formula & symmetry & method & atomic volume [Å³/atom] \\
\hline
GaIn3Se2S2 & P3m1, No. 156 & rev-vdW-DF2 & 27 \\